GGA-PBE predicts that the titanium ruthenium nickel arsenide Ti3RuNi2As3 [#38] has a length of lattice vector a of 3.719 angstrom, a length of lattice vector b of 11.02 angstrom and a c of 6.305 angstrom. PBE+D3(BJ) predicts that VSnS3Se [P21/m] (+0.75% uniaxial strain along [001]) has a cell volume per atom of 20.5 A^3/atom.